First-principles data

AlC2Nb [P6_3mc, no. 186] / PET-OMAD-S (machine-learned potential) / Voigt–Reuss–Hill shear modulus 51.13 GPa / Young's modulus (Voigt–Reuss–Hill average) 137.9 GPa / elastic constant C11 256.6 GPa / elastic constant C12 146.7 GPa / elastic constant C13 123.7 GPa / elastic constant C33 150.1 GPa
HfNbO4 [C2/m, no. 12] / LAK (remark: doubtful: it includes the strain energy of another functional's geometry) / formation energy from the elements -3.24 eV atom⁻¹
Hg2CuTi-type CoSiTi2, ε_biax = +1% in the (001) plane / DFT (PBE) / max. atomic spin moment m_s 1.158 μ_B / energy relative to the unstrained structure 1.353 meV per atom / average in-plane normal stress (+ tensile, − compressive) 2.285 GPa
GePbPd4 [P-6m2, no. 187] / SevenNet-l3i5 (machine-learned potential) (remark: without LO-TO splitting) / highest Γ-point phonon frequency 192 cm⁻¹
Al2Ga2LuO12Sc3 [R3, no. 146], uniaxial strain ∥ [0001]: +2.4%, transverse dimensions constant / SevenNet-0 (machine-learned potential) / minimum optical phonon frequency ω_min at the Γ point (imaginary modes negative) 109.8 cm⁻¹
AgLi5O2S [P4/mmm, no. 123], under uniaxial strain of -1.5% in the [100] direction / DFT (PBE) / theoretical min. direct gap 2.670 eV
MgMnSeTe [Pmm2, no. 25] / MS2 / atomic volume 28.4 Å^3/atom
monoclinic InVO4 [C2/m] / TPSS (remark: doubtful: it includes the strain energy of another functional's geometry) / formation energy from the elements -1.99 eV atom⁻¹
2H-WSSe [P63mc] / PBE+D3(BJ) / ρ 8.797 g/cc / mean nearest-neighbour distance 2.451 Å / a-axis length 3.215 Å / c-axis lattice parameter 12.44 Å / average distance from the W site to its 6 nearest neighbors 2.471 Å
ordered Ta0.6Nb0.4N [Amm2, no. 38], ε_biax = +0.5% in the (001) plane / optB88-vdW / N(E) within ~0.2 eV of E_F 0.061 states/eV per atom
O2Sn [P3_221, no. 154] / DFT-LDA (remark: doubtful) / harmonic mean of the directional hole effective masses 0.969 m_e
ordered Ta0.5Nb0.5P [P-6m2, no. 187] / DFT (PBE) (remark: doubtful: it includes the strain energy of another functional's geometry) / formation energy from the elements -1.00 eV atom⁻¹